First-principles data

Pd6BP (P-31c) by r2SCAN → R(450 nm) 46 %, R(550 nm) 47 %, R(633 nm) 54 %, R(650 nm) 55 %
Cu3Ag (Imma) by r2SCAN → R(450 nm) 57 %, R(550 nm) 67 %, R(633 nm) 75 %, R(650 nm) 78 %